Computed values

r2SCAN+rVV10 run on hydroxylated m-ZrO2(-111) (4.5 bridging OH nm⁻²) after exchange of 1.5 OH nm⁻² for Cl, 1.33 nm² cell (remark: from a provisional projection) finished: mean ICOHP of the intact Zr–O back bonds before modification, for surface Zr bonded to 1 Cl of the added atoms = -3.87 eV, back-bond strength as mean ICOHP after modification, intact Zr–O bonds of surface Zr bonded to 1 added Cl = -3.98 eV
ωB97M-V/C-PCM//B3LYP-D4 run on aqueous cleavage of the B-N bond of B(OH)2-NHB(NH2)2 (a cluster model of boron nitride) by water, 3 further explicit waters, in pure water, associative path (remark: this method missed its lab check) finished: Gibbs free energy barrier at 25 °C (largest rise from the reactants or any preceding minimum) = 96.0 kJ mol⁻¹, log10 of the Eyring rate constant per bond (s⁻¹) in pure water at 25 °C = -4.0
PBE0-D3(BJ)//ωB97X-D3(BJ) run on reaction B(NH2)(g) → B(g) + NH2(g) (remark: not checked against measurements) finished: dissociation energy at 0 K = 5.54 eV
CCSD(T)//ωB97X-D3(BJ) run on electron-induced breakup of a free NiPr molecule into structurally rearranged (CH3)2CN⁺, a neutral hydrogen atom and 2 outgoing electrons, parent molecule: isopropylnitrene (remark: not checked against measurements) finished: thermochemical threshold Eth(0 K) = 7.39 eV
transition-state theory on ωB97M-V//r2SCAN+rVV10 with a CCSD(T) cluster correction run on a-SiO2, surface OH number density = 4.1 per nm², etch step (*O)3Si(OH) + H2O(g) → (*O)2Si(OH)2 + *OH (H2O breaking the Si-O back bond), at a site where one Si atom starts bonded to O at 1.59, O at 1.61, O at 1.64, O at 1.65 Å, 1.45 nm² cell (remark: r2SCAN+rVV10 missed its lab check on barriers; a higher saddle may lie on the way; one patch of a glass that a learned potential made; one site of one small amorphous model; the surface is metastable, as it has a lower form) finished: log10 of the pseudo-first-order rate constant in s⁻¹ per free site, from the gas at 1 Torr and 25 °C = -17.2, log10 of the pseudo-first-order rate constant in s⁻¹ per free site, from the gas at 1 Torr and 250 °C = -9.1, log10 of the pseudo-first-order rate constant in s⁻¹ per free site, from the gas at 1 Torr and 600 °C = -4.8, base-10 logarithm of the forward rate constant in s⁻¹ at 25 °C, with the adsorbed state as the initial state = -16.2, base-10 logarithm of the forward rate constant in s⁻¹ at 250 °C, with the adsorbed state as the initial state = -3.8, base-10 logarithm of the forward rate constant in s⁻¹ at 600 °C, with the adsorbed state as the initial state = 2.7
RPBE//r2SCAN+rVV10 run on (010)-oriented α-phase MoO3 (initially adsorbate-free) with 2 F substituted per O removed, at 0.8 O removed per nm², reaction O(surface) + 2 HF(g) → 2 F(surface) + H2O(g), 1.29 nm² cell (remark: not checked against measurements; the slab may be too thin) finished: mean reaction energy between zero coverage and this coverage = 0.14 eV
ωB97M-V//ωB97X-D3(BJ) run on gas-phase reaction GeF3Br⁻ → GeF3⁻ + Br (remark: not checked against measurements) finished: 0 K dissociation energy = 1.38 eV
r2SCAN-D4//ωB97X-D3(BJ) run on the gas-phase dissociation InBr3(C2H4) → InBr2(C2H4) + Br (remark: not checked against measurements) finished: dissociation energy at 0 K = 3.28 eV
HSE06 ΔSCF on r2SCAN geometries run on amorphous In-Ga oxide (In:Ga = 1:2), O atom (neighbours Ga at 1.88 Å (which has 4 O), Ga at 1.89 Å (4 O), In at 2.27 Å (5 O); 2.92 Å from the defect) at an O vacancy holding one H (charge +1; as H on metal; the missing O was bonded to 2 In and 1 Ga; nearest metals Ga at 1.9 Å, In at 2.2 Å, In at 2.4 Å, Ga at 3.0 Å and Ga at 3.4 Å) (remark: not checked against measurements; a learned potential made the glass; without the cell's charged background, about 0.2 eV higher per unit of positive charge) finished: O 1s XPS binding energy shift vs. the mean over O atoms in the defect-free film = 0.49 eV
ωB97M-V//ωB97X-D3(BJ) run on gas-phase dissociation ScCl3(NCMe)⁺ → ScCl2(NCMe) + Cl⁺, NCMe: acetonitrile (remark: not checked against measurements) finished: 0 K dissociation energy = 8.23 eV
r²SCAN run on polar orthorhombic (Pca21) Hf0.5Zr0.5O2 with Cr on 6.25% of the cation sites and compensating vacancies on 1.56% of the O sites, stress-free, one quasi-random Hf15Zr15Cr2O63 cell, uniform polarization reversal with the polar and spacer layers swapping roles (remark: not checked against measurements) finished: energy of the switched state relative to the initial state, with the dopant sites unchanged = 19.5 meV per formula unit, spontaneous polarisation along c, taken as half the switched charge = 44.5 μC/cm²
transition-state theory on r2SCAN+rVV10 run on TiN(111) with θ(O) = 1 at the next N sites and θ(H) = 1/3 on top of the O, reaction O-H* + MoOF4 → O-MoF4(OH)*, 0.93 nm² cell, gas at 10 Pa (remark: this method missed its lab check on sticking probabilities; crowded by its periodic images; the adsorbed molecule is an ion; the product can fall back, so it assumes a further step that takes 1 s) finished: log10 of net reaction events per site per second at 150 °C, disregarding competing reactions = -3.9, log10 of net reaction events per site per second at 250 °C, disregarding competing reactions = -3.3, log10 of net reaction events per site per second at 350 °C, disregarding competing reactions = -2.9, log10 of net reaction events per site per second at 450 °C, disregarding competing reactions = -3.5
ωB97M-V//ωB97X-D3(BJ) run on gas-phase DEA channel ZnCl(OSiH3) + e⁻ → ZnCl + SiH3O⁻ (remark: not checked against measurements) finished: thermochemical threshold Eth(0 K) = 1.18 eV
HSE06 on r2SCAN+rVV10 geometries run on 3-layer stack of H-MoTe2 in AbA BcB AbA stacking, sites lettered from the bottom, anions in capitals, in an applied vertical field D/ε0, positive upward, atoms held fixed (remark: not checked against measurements) finished: calculated energy gap in an applied field of -2 V/nm = 1.162 eV, calculated energy gap in an applied field of 0 V/nm = 1.427 eV, calculated energy gap in an applied field of 2 V/nm = 1.162 eV
HSE06 on r2SCAN+rVV10 geometries run on Ce-doped antipolar orthorhombic Pbca HfO2 with 37.5% of the cation sites occupied by Ce, stress-free, one quasi-random Hf20Ce12O64 cell (remark: not checked against measurements; the polar phase is strongly distorted) finished: energy relative to the polar orthorhombic Pca2_1 phase = 8.4 meV per formula unit
r²SCAN run on titanium monosilicide (Pnma), freestanding 0.65-nm-thick (100)-oriented thin film, 8 atomic layers, both faces Ti-terminated and cut 0.86 Å above the next Si layer (remark: this method missed its lab check on elements' work functions) finished: work function Φ = 2.97 eV
r²SCAN run on aluminum (Fm-3m), under a constant hydrostatic tension of 2 GPa, in shear on (111) along [11-2], other stresses relaxed, stress and strain counted from the hydrostatic state (remark: past the first instability in r2SCAN) finished: true shear stress at a shear strain of 17.5% = 3.75 GPa, true shear stress at a shear strain of 19.2% = 3.81 GPa, true shear stress at a shear strain of 21% = 3.74 GPa, true shear stress at a shear strain of 24.5% = 3.37 GPa
r2SCAN on r2SCAN+rVV10 geometries run on hydrogenated amorphous silicon carbide (SiC:H) with 42% H (modelled as Si40C44H60), reaction Si-Si + H2 → Si-H + H-Si of one molecule with one Si-Si bond, at one 2.49 Å bond picked for a low product, with the attacked Si bonded to 3 C and 1 Si, and the leaving Si to 1 H, 2 C and 1 Si at angles of 96°, 107° and 119° to the bond (remark: barely checked against measurements; the glass is a bond-switching model; other bonds change too; probably about 0.2 eV too low, to judge by coupled cluster on molecules) finished: ΔE‡ (relative to the separated gas molecule and glass) = 2.03 eV, activation barrier ΔE‡ referenced to the molecule's most stable precursor state at the bond = 0.80 eV
r2SCAN on HSE06 geometries run on wurtzite aluminum nitride (P6_3mc), germanium incorporated on the aluminum sublattice (GeAl), charge 0, spin 1/2, about Cs symmetry, nucleus: Al with 4 N at 1.89 to 1.90 Å, 5.2 Å from the atom with the most spin (remark: this charge is never the stable one) finished: ²⁷Al quadrupolar coupling constant = 1.71 MHz, local spin population from Voronoi analysis = 0.003 electrons
r2SCAN on HSE06 geometries run on HfZrO4 (Pc), interstitial O, polar orthorhombic phase, Hf and Zr in alternate (001) planes, charge -1, spin 1/2, about C1 symmetry, nucleus: O with 1 O at 2.00 Å, 2 Zr at 2.07 to 2.09 Å and 1 Hf at 2.33 Å, part of the defect, 2.0 Å from the atom with the most spin (remark: this charge is never the stable one) finished: ¹⁷O nuclear quadrupole coupling e²Qq/h = -6.07 MHz, local spin population from Voronoi analysis = 0.375 electrons
rev-vdW-DF2 run on CH3NCH2CHN(CH2)CH3 on the mixed nickel/silicon-terminated NiSi (111) surface finished: minimum bond length from adsorbed-species carbon to surface silicon = 1.93 angstrom, minimum bond length from adsorbed-species nitrogen to surface nickel = 2.15 angstrom, minimum bond length from adsorbed-species nitrogen to surface silicon = 1.76 angstrom, maximum C-N bond length within the adsorbate = 1.52 angstrom, C–C bond distance in the adsorbate = 1.56 angstrom
CCSD(T)//ωB97X-D3(BJ) run on gas-phase ion-pair dissociation e⁻ + ZnH2 → ZnH⁺ + H⁻ + e⁻ (remark: not checked against measurements) finished: thermochemical threshold Eth(0 K) = 10.47 eV
HSE06 run on wurtzite ZnO (P63mc), Mg on Zn's site next to a vacancy of Zn, charge -1, spin 1/2, about Cs symmetry, nucleus: Zn with 4 O at 1.96 to 1.99 Å, 4.81 Å from the atom with the most spin, mean of 2 alike (remark: the isotropic part lacks core polarization) finished: ⁶⁷Zn principal hyperfine coupling constant (smallest in magnitude) = -0.85 MHz, ⁶⁷Zn principal hyperfine coupling constant (intermediate in magnitude) = -1.65 MHz, ⁶⁷Zn principal hyperfine coupling constant (largest in magnitude) = -1.85 MHz
CCSD(T)//ωB97X-D3(BJ) run on gaseous InF2(NH2), name: amidodifluoroindium (remark: not checked against measurements) finished: IE_v = 10.82 eV, IP_ad = 9.86 eV, VEA = 0.65 eV, adiabatic electron affinity Eea = 1.63 eV, first VDE of the corresponding monoanion = 2.89 eV